Simulation summary

beta-PtO2 [Pnnm] / r2SCAN+rVV10 / shear modulus 98 GPa / Young's modulus 260 GPa